DFT results

KZrNO5 (space group C2/c) was studied in r2SCAN+D3(BJ)-ATM (remark: doubtful: it includes the strain energy of another functional's geometry), where its formation energy equals -1.6 eV per atom.
WV2Ru5 (space group No. 42) was studied in PBEsol, where its resistivity ρ at 300 K equals 50 μΩ-cm.
Within LDA, AuAlS2 (space group No. 194) is found to have a harmonic average of the effective mass of holes over crystal directions of 0.604 mₑ.
Sc3Sb2Se (space group No. 164) was studied in PET-OMat-S (machine-learned potential), where its volume equals 24 Å3/atom.